OH-terminated α-cristobalite SiO₂(101) with 4.9 single Si-OH groups per nm², band of the scissor of CH2 bonded to C and O (2 modes per cell) at the reacting site after the step O-HfCl3* + glycol → O-HfCl2(OCH2CH2OH)* + HCl (earlier: HfCl4 binds at O-H and loses Cl as HCl), 1.6 nm² cell; rev-vdW-DF2 (remark: such values missed their lab check in r2SCAN+rVV10; the product may have lower forms); intensity-weighted average harmonic wavenumber: 1443 cm⁻¹